Simulation summary

Compound; Space group; System; Functional; Remark; Result
tetragonal Co2NdB2; I4/mmm, tetragonal; -; TM; -; "density of states within about 0.2 eV of the Fermi level 1.183 states/eV per atom; spin polarisation near the Fermi level 66.07 %; largest spin moment on one atom 2.989 μB"
(1 0 0)-oriented tetragonal Sn2RhNiLa surface; P4/nmm, tetragonal; 4.4 Å thick; r2SCAN+rVV10; doubtful; density of states within about 0.2 eV of the Fermi level 0.841 states/eV per atom
(1 0 0)-oriented tetragonal CuRhScSi2 surface; I-4m2, tetragonal; 3.8 Å thick; DFT-HSE06; -; density of states within about 0.2 eV of the Fermi level 0.459 states/eV per atom
Mn2IrSi; F-43m; (110) surface, 6.1 Å film; HISS; -; "density of states within about 0.2 eV of the Fermi level 0.325 states/eV per atom; spin polarisation near the Fermi level -15.02 %; largest spin moment on one atom 4.217 μB"
(0001)-oriented rhombohedral ZrFe6Ge4 surface; R-3m, rhombohedral; 6.6 Å thick; DFT (LDA); "not the ground state; doubtful"; "density of states within about 0.2 eV of the Fermi level 0.865 states/eV per atom; spin polarisation near the Fermi level -7.71 %"
HfZrCTe; P-3m1; -; r2SCAN+SOC; -; density of states within about 0.2 eV of the Fermi level 0.213 states/eV per atom
Y3NiIn5; -; (10-10) film, about 13 Å thick (on the ordered crystal's own axes), with Ga for the outermost In; DFT-r2SCAN; -; density of states within about 0.2 eV of the Fermi level 0.496 states/eV per atom
(1 0 1)-oriented tetragonal In4PtSc5 surface; P4/mmm, tetragonal; 9.6 Å thick; SG4; -; density of states within about 0.2 eV of the Fermi level 0.913 states/eV per atom
(0 1 0)-oriented orthorhombic Cu3Ba2O5 surface; Immm, orthorhombic; 3.9 Å thick; r2SCAN+rVV10; -; density of states within about 0.2 eV of the Fermi level 0.212 states/eV per atom
(11-20)-oriented hexagonal GaPtTi surface; P63/mmc, hexagonal; 6.5 Å thick; DFT-PBEsol; -; density of states within about 0.2 eV of the Fermi level 0.982 states/eV per atom
Pd5CuGa6; Cmmm; (010) surface, 19.5 Å film; HISS; -; density of states within about 0.2 eV of the Fermi level 0.261 states/eV per atom
(0 1 0)-oriented orthorhombic NbHf3VC5 surface; Imm2, orthorhombic; 6.7 Å thick; DFT-HSE06; -; density of states within about 0.2 eV of the Fermi level 0.219 states/eV per atom